First-principles data

melt-quenched amorphous InGaZnO4 (quench rate 3 K/ps), O atom (bonded to 1 In, 2 Ga and 1 Zn; 2.75 Å from the defect) at interstitial H (charge +1; as a hydroxyl; nearest metals Ga at 2.5 Å, Ga at 2.6 Å, In at 2.6 Å, In at 2.7 Å and In at 2.7 Å) by HSE06 on r²SCAN geometries (remark: such values missed their lab check; a learned potential made the glass) => nuclear quadrupole coupling constant C_Q of ¹⁷O 2.62 MHz